First-principles data

Q: What does r²SCAN give for RhPSe (Pca21) (no spin)?
A: The heat of formation is -0.76 eV/atom.

Task: estimate the PBE result for A15 Ta (spin polarization neglected).
Answer: heat of formation 0.03 eV/atom

Task: estimate the r²SCAN+rVV10 result for TlAu4I5 (P-42_1m).
Answer: heat of formation -0.14 eV/atom

Q: What does r²SCAN+U give for weberite-type Na2NiGaF7?
A: The heat of formation is -2.82 eV/atom.

Q: What does r²SCAN+U give for Bi2FeAlO6 (P2_1/c)?
A: The heat of formation is -1.91 eV/atom.

Task: estimate the r²SCAN result for MgHfFe4 (F-43m).
Answer: heat of formation -0.04 eV/atom

Task: estimate the r²SCAN+rVV10 result for BaCa2Br6 (Pbcn).
Answer: heat of formation -2.37 eV/atom

Task: estimate the PBE result for Ca4La3As3 (P6_3mc).
Answer: heat of formation -0.84 eV/atom